{"compound": "CH3 adlayer/β-Mo2N(001) (Mo/N-terminated)", "system": "surface cell area 1.08 nm²", "method": "optB88-vdW//rev-vdW-DF2", "remark": "not checked against measurements", "E_ads per adsorbate at 9.3 nm⁻² (average, negative = bound) [eV]": -2.11, "E_ads per adsorbate at 11.1 nm⁻² (average, negative = bound) [eV]": -1.76}
{"compound": "an adlayer of CO on Al-terminated RuAl(100)", "system": "1.07 nm² cell", "method": "r2SCAN+rVV10//rev-vdW-DF2", "remark": "not checked against measurements", "E_ads per adsorbate at 0.9 nm⁻² (average, negative = bound) [eV]": -0.86, "E_ads per adsorbate at 5.6 nm⁻² (average, negative = bound) [eV]": -0.88, "E_ads per adsorbate at 7.4 nm⁻² (average, negative = bound) [eV]": -0.89, "E_ads per adsorbate at 11.2 nm⁻² (average, negative = bound) [eV]": -0.87, "E_ads per adsorbate at 13.0 nm⁻² (average, negative = bound) [eV]": -0.77, "E_ads per adsorbate at 14.9 nm⁻² (average, negative = bound) [eV]": -0.64}
{"compound": "an adlayer of cod on Al-terminated θ-CuAl2(001)", "system": "1.83 nm² cell, cod: 1,5-cyclooctadiene", "method": "rev-vdW-DF2", "remark": "not checked against measurements", "E_ads per adsorbate at 0.5 nm⁻² (average, negative = bound) [eV]": -1.26, "E_ads per adsorbate at 1.1 nm⁻² (average, negative = bound) [eV]": -1.31, "E_ads per adsorbate at 1.6 nm⁻² (average, negative = bound) [eV]": -1.31, "E_ads per adsorbate at 2.2 nm⁻² (average, negative = bound) [eV]": -1.31, "E_ads per adsorbate at 2.7 nm⁻² (average, negative = bound) [eV]": -1.30, "E_ads per adsorbate at 3.3 nm⁻² (average, negative = bound) [eV]": -1.15}
{"compound": "an adlayer of AlCl on Pt(111)", "system": "1.29 nm² cell", "method": "optB88-vdW//rev-vdW-DF2", "remark": "not checked against measurements", "E_ads per adsorbate at 0.8 nm⁻² (average, negative = bound) [eV]": -3.85, "E_ads per adsorbate at 3.1 nm⁻² (average, negative = bound) [eV]": -3.84, "E_ads per adsorbate at 4.7 nm⁻² (average, negative = bound) [eV]": -3.83, "E_ads per adsorbate at 6.2 nm⁻² (average, negative = bound) [eV]": -3.78, "E_ads per adsorbate at 7.8 nm⁻² (average, negative = bound) [eV]": -3.72, "E_ads per adsorbate at 10.9 nm⁻² (average, negative = bound) [eV]": -3.20}
{"compound": "adlayer of C2H4 on the Si-terminated (011) surface of MnP-type RhSi (lattice parameters b < a < c)", "system": "surface cell area 1.58 nm²", "method": "RPBE//rev-vdW-DF2", "remark": "not checked against measurements; a forced packing, past saturation; lies above a mixture of thinner and denser layers in rev-vdW-DF2", "E_ads per adsorbate at 5.7 nm⁻² (average, negative = bound) [eV]": 0.04}
{"compound": "NH3 adlayer on Si-terminated NiSi2(111)", "system": "surface cell area 1.15 nm²", "method": "RPBE//rev-vdW-DF2", "remark": "not checked against measurements", "E_ads per adsorbate at 0.9 nm⁻² (average, negative = bound) [eV]": -0.38, "E_ads per adsorbate at 3.5 nm⁻² (average, negative = bound) [eV]": -0.12, "E_ads per adsorbate at 4.3 nm⁻² (average, negative = bound) [eV]": -0.01, "E_ads per adsorbate at 5.2 nm⁻² (average, negative = bound) [eV]": 0.10}
{"compound": "an adlayer of N(CH3)3 on Mo(110)", "system": "1.12 nm² cell", "method": "r2SCAN+rVV10//rev-vdW-DF2", "E_ads per adsorbate at 0.9 nm⁻² (average, negative = bound) [eV]": -1.34, "E_ads per adsorbate at 1.8 nm⁻² (average, negative = bound) [eV]": -1.24, "E_ads per adsorbate at 2.7 nm⁻² (average, negative = bound) [eV]": -1.10, "E_ads per adsorbate at 3.6 nm⁻² (average, negative = bound) [eV]": -0.91}
{"compound": "Si-terminated TiSi(210) (unit cell with b < c < a) with an adsorbed layer of C6H6", "system": "surface cell area 1.95 nm²", "method": "rev-vdW-DF2", "remark": "not checked against measurements", "E_ads per adsorbate at 4.1 nm⁻² (average, negative = bound) [eV]": -0.62}
{"compound": "CH3 on CoSi(100) with mixed Co/Si termination", "system": "surface cell area 1.17 nm²", "method": "optB88-vdW//rev-vdW-DF2", "remark": "not checked against measurements", "E_ads per adsorbate at 0.9 nm⁻² (average, negative = bound) [eV]": -2.23, "E_ads per adsorbate at 3.4 nm⁻² (average, negative = bound) [eV]": -2.22, "E_ads per adsorbate at 5.1 nm⁻² (average, negative = bound) [eV]": -2.19, "E_ads per adsorbate at 6.8 nm⁻² (average, negative = bound) [eV]": -2.09, "E_ads per adsorbate at 8.5 nm⁻² (average, negative = bound) [eV]": -1.98, "E_ads per adsorbate at 10.2 nm⁻² (average, negative = bound) [eV]": -1.75}
{"compound": "an adlayer of chd on Ru(0001)", "system": "1.59 nm² cell, chd: 1,3-cyclohexadiene", "method": "optB88-vdW//rev-vdW-DF2", "remark": "not checked against measurements; at best metastable in rev-vdW-DF2; a forced packing, past saturation", "E_ads per adsorbate at 5.0 nm⁻² (average, negative = bound) [eV]": -0.41}
{"compound": "CO adlayer on Si-terminated CoSi2(111)", "system": "surface cell area 1.12 nm²", "method": "optB88-vdW//rev-vdW-DF2", "remark": "not checked against measurements; at best metastable in rev-vdW-DF2; a forced packing, past saturation", "E_ads per adsorbate at 13.5 nm⁻² (average, negative = bound) [eV]": -0.52}
{"compound": "an adlayer of CO on Si/Ti-terminated C54-TiSi2(131) (axes a < b < c)", "system": "1.11 nm² cell", "method": "RPBE//rev-vdW-DF2", "remark": "not checked against measurements", "E_ads per adsorbate at 12.7 nm⁻² (average, negative = bound) [eV]": -0.40}